- Sr2CaRhO6 (space group Fm-3m): HSE computed minimum direct band gap 0.91 eV
- monoclinic InGa$_5$I$_6$ (space group C2/m): r2SCAN+rVV10 electron occupation of the 5p subshell per iodine atom 5.1, normalized first moment of the occupied I 5p projected density of states about the VBM -2.97 eV
- CoTeSe2 (space group C2/m): r²SCAN interband ε$_2$ at 0.5 eV 7.1, interband ε$_2$ at 0.75 eV 18, interband ε$_2$ at 1 eV 30, interband ε$_2$ at 1.25 eV 28, interband ε$_2$ at 1.5 eV 26, interband ε$_2$ at 2 eV 19
- orthorhombic Ba$_2$YMnS$_5$ (space group Cmc2$_1$): r2SCAN+rVV10 shifted to the HSE06 gap computed absorption edge offset above E$_g$ 0.08 eV, direct absorption onset at α = 10 μm⁻¹ 1.04 eV, 589 nm absorption coefficient due to k-conserving transitions 10 per μm, ideal PCE at 0.5 μm absorber thickness (direct transitions only) 27.3 %